r2SCAN run on MgAuF6 [R-3] finished: effective mass of electrons in the (001) plane = 16 m₀, effective electron mass in the c direction = 6.2 m₀
r2SCAN run on K₃InV₂O₈ [P3̄m1, no. 164] finished: 3d orbital population per V atom (occupied states) = 3.0, VBM-referenced center of mass of the occupied V 3d partial DOS = -2.76 eV, 2p orbital population per O atom (occupied states) = 4.9, VBM-referenced center of mass of the occupied O 2p partial DOS = -1.71 eV
r2SCAN run on RhPt₉Sn₂ [P4/mmm, no. 123] finished: E_form = -0.2 eV atom⁻¹
r²SCAN+rVV10 run on CsGeAsTe₃ [P2₁/m, no. 11] finished: magnitude of the Ge quadrupole coupling constant = 29.6 MHz, highest Ge NQR frequency = 4.93 MHz, Vzz at the As nucleus = -2.33 ×10²¹ V/m², ηQ(As) = 0.66, magnitude of the As quadrupole coupling constant = 17.5 MHz, highest As NQR frequency = 9.36 MHz
HSE06 run on RhGeTe [P2₁/c, no. 14] finished: calculated minimum direct energy gap = 1.01 eV, calculated SOC-corrected band gap = 0.66 eV, calculated minimum vertical band gap in the presence of SOC = 1.01 eV
r2SCAN run on Y₂Ni₄AuGe₃ [P4̄m2, no. 115] finished: density of states at the Fermi energy including spin-orbit interaction = 0.65 per eV per atom
r2SCAN run on Sr₂Pd₆AlAs [R3̄m, no. 166] finished: density of states at the Fermi energy = 0.11 per eV per atom
r²SCAN+rVV10 run on FrAmCl₃ [I4/mcm, no. 140] finished: density-of-states mass of conduction electrons = 0.21 m₀, effective density of states for electrons at T = 300 K = 2.4e+18 cm⁻³, spacing of the two lowest conduction bands in the spin channel of the CBM = 0.32 eV, separation between the spin-up and spin-down conduction band minima = 0.24 eV, mh* = 3.0 m₀, DOS effective mass m*_DOS (holes) = 3.9 m₀
r²SCAN+rVV10 run on Pb₅Te₄S [R3̄m, no. 166] finished: shortest Pb–S bond length = 3.03 Å, shortest Pb–Te bond length = 3.23 Å
r²SCAN+rVV10 run on C₈H₁₆O₄ [I4, no. 79] finished: 2p orbital population per C atom (occupied states) = 2.8, VBM-referenced center of mass of the occupied C 2p partial DOS = -4.22 eV, 1s orbital population per H atom (occupied states) = 0.7, VBM-referenced center of mass of the occupied H 1s partial DOS = -4.18 eV, 2p orbital population per O atom (occupied states) = 4.5, VBM-referenced center of mass of the occupied O 2p partial DOS = -2.89 eV
r2SCAN run on IrPd₅Zn₆ [Cmmm, no. 65] finished: R at λ = 450 nm = 50 %, R at λ = 550 nm = 53 %, R at λ = 633 nm = 55 %, R at λ = 650 nm = 55 %
r2SCAN run on RuRh2Ga4 [I4/mmm] finished: ε2^inter(3 eV) = 11, ε2^inter(5 eV) = 5.6
r²SCAN+rVV10 run on C₆H₁₅Cl₃N₃P₃ [P1̄, no. 2] finished: electron band mass = 0.85 m₀
r²SCAN + spin-orbit coupling run on KBe2InF8 [C2/m] finished: valence-band spin-splitting energy = 0.00 meV, spin-splitting coefficient αVB = 0.00 eV Å, spin splitting of the conduction band = 0.00 meV, k-linear conduction-band spin-splitting coefficient = 0.00 eV Å
r²SCAN+U run on chromic fluoride [Pnma, no. 62] finished: shortest Cr–F bond length = 1.91 Å
r2SCAN run on Pa₂MoO₆ [I4/mmm, no. 139] finished: shortest Pa–O bond length = 2.23 Å, shortest Mo–O bond length = 2.25 Å
r2SCAN run on MnNiPdGa [F-43m] finished: ε2^inter(0.5 eV) = 11, ε2^inter(0.75 eV) = 8.1, ε2^inter(1 eV) = 9.4, ε2^inter(1.25 eV) = 11, ε2^inter(1.5 eV) = 8.5, ε2^inter(2 eV) = 10
r2SCAN run on Ni₅CuSi₃ [P6₃/mcm, no. 193] finished: ε2^inter(0.5 eV) = 56, ε2^inter(0.75 eV) = 22, ε2^inter(1 eV) = 16, ε2^inter(1.25 eV) = 12, ε2^inter(1.5 eV) = 14, ε2^inter(2 eV) = 12
r²SCAN+rVV10 shifted to the HSE06 gap run on C₁₄H₉F₃N₄O [P1̄, no. 2] finished: direct-transition absorption onset at α = 1 × 10⁴ cm⁻¹ = 3.50 eV, calculated excess of the optical onset over the energy gap = 0.14 eV, direct-transition absorption onset at α = 10 × 10⁴ cm⁻¹ = 3.55 eV, coefficient of direct absorption for 589 nm light = 0.00 per μm, maximum theoretical PV efficiency for a 0.5-micrometer-thick absorber (direct absorption only) = 1.2 %
r2SCAN run on Y₅Ru₂Rh [I4/mcm, no. 140] finished: closest Ru–Ru contact distance = 2.47 Å, shortest Y–Ru bond length = 2.90 Å, shortest Y–Rh bond length = 3.09 Å
r²SCAN+rVV10 run on CsCeCoS₃ [Cmcm, no. 63] finished: net magnetic moment μ = 0.3 Bohr magnetons per atom
r2SCAN run on Ni₂BiS [I4̄2d, no. 122] finished: unscreened Drude plasma frequency ħω_p = 2.92 eV, lowest unscreened intraband plasma energy over electric-field directions = 2.76 eV, lowest plasmon frequency = 18.51 eV, −Re(ε)/Im(ε) at a wavelength of 633 nm = 0.17, solar energy absorption of an opaque layer = 41 %, luminous transmittance of a 10 nm thick film = 24 %
r2SCAN run on AuInAs₂ [P2/m, no. 10] finished: ε2^inter(3 eV) = 14, ε2^inter(5 eV) = 4.9
r2SCAN run on BaSr₃Zn₃ [R3̄m, no. 166] finished: local magnetic moment on Ba = 0.05 μ_B